Computed values

hexagonal La2O3, nitrogen–nitrogen complex (NO–NO), energetically preferred configuration in each charge state; HSE (remark: not checked against measurements); relaxation volume (charge state +2, electron reservoir at the VBM): 16.7 Å^3; relaxation volume for q = +2, EF at the CBM: 18.3 Å^3
halite-type AlN with yttrium replacing 16.7% of the host cations, unstressed, disorder represented by a single Al40Y8N48 quasirandom cell; DFT-LDA (remark: the same calculation in r2SCAN+rVV10 missed its lab check); total energy relative to the wurtzite structure: 258.6 meV per formula unit
amorphous InGaZnO4 of low density (5.24 g/cm³), O atom (bonded to 3 In and 1 Zn; 3.89 Å from the defect) at an O vacancy (charge +2; the missing O was bonded to 1 In, 1 Ga and 1 Zn; nearest metals In at 2.6 Å, Zn at 2.9 Å and Zn at 3.4 Å); r²SCAN (remark: not checked against measurements; a learned potential made the glass; includes a lasting rearrangement of the glass; without the cell's charged background, about 0.2 eV higher per unit of positive charge; with the core hole its sign may differ); initial-state O 1s binding energy relative to the average for oxygen in the defect-free film: -0.19 eV; change in the atom's initial-state O 1s binding energy on introducing the defect: 0.09 eV
N-for-O substitution in amorphous In-Ga oxide with 2 In to every 1 Ga, charge -1, as a nitride ion, with N bonded to Ga at 1.89 Å, Ga at 1.98 Å, In at 2.08 Å, In at 2.14 Å; r²SCAN (remark: a learned potential made the glass); highest harmonic frequency from a partial Hessian of the defect atoms only: 708 cm⁻¹; Bader charge of that N: -1.58 e
AlAs (F-43m, #216), shifted (110) APB, translation state displaced in-plane from the ideal structure, recurring with a period of 30 Å; r²SCAN (remark: not checked against measurements; a shift away from the gap comes only from the repetition); computed decrease in band gap: 0.183 eV; valence band edge shift with respect to the perfect crystal: 0.209 eV; CBM shift relative to the perfect crystal: 0.026 eV
CH2 adsorbed on Si(100)-(2×1), with one OH and one H on each dimer, and every OH on the same side of the row, coverage 0.85 per nm², reacted: its C on 2 Si, inserted into a surface bond, and in the surface 1 Si-Si bond opened; HSE06-D3//r2SCAN+rVV10 (remark: not checked against measurements; other products may be lower); reactive adsorption energy relative to the gas-phase molecule (negative = exothermic): -5.03 eV
RhAl (Pm-3m, #221), freestanding 1.05-nm-thick (110)-oriented thin film, slab of 5 atomic layers, ordered N adlayer (8 atoms/nm²) on the top surface, 300 K, transport along [001]; r²SCAN (remark: not checked against measurements; magnetic here, unlike the bulk, perhaps spuriously; functionals differ widely on its moments; the adsorbed layer is unstable against desorbing as molecules); width-normalised ballistic conductance for a chemical potential shift of -0.2 eV: 8.92 G₀/nm; width-normalised ballistic conductance for a chemical potential shift of -0.1 eV: 8.57 G₀/nm; width-normalised ballistic conductance for a chemical potential shift of +0.1 eV: 7.06 G₀/nm; width-normalised ballistic conductance for a chemical potential shift of +0.2 eV: 6.63 G₀/nm
RuO4 adsorbate on Si–CH3-functionalized α-cristobalite SiO2(101) (Si–CH3: 4.9 nm⁻²), intact molecule, surface coverage 0.61 nm^-2; CCSD(T)-corrected RPA+rSE//r2SCAN+rVV10 (remark: not checked against measurements; at best metastable, as a reacted form is lower in r2SCAN+rVV10); adsorption energy (negative if bound): -0.37 eV